Calculated properties

r2SCAN predicts that monoclinic cadmium pyrophosphate (Cd2P2O7) in C2/m has a density of 4.822 g/cm³, a mean distance to the nearest neighbour of 1.658 Å, a lattice constant a of 6.826 Å, a lattice constant b of 8.910 Å, a lattice constant c of 4.607 Å and a β of the conventional cell of 101.4 °. As measured, Cd2P2O7 (P-1) has a density of 4.965 g/cm³.

r2SCAN predicts that cubic AlPdSb in F-43m has a density of 7.068 g/cm³, a mean distance to the nearest neighbour of 2.690 Å, a lattice constant a of 6.213 Å and a mean distance from the Pd site to its 8 nearest neighbours of 2.690 Å.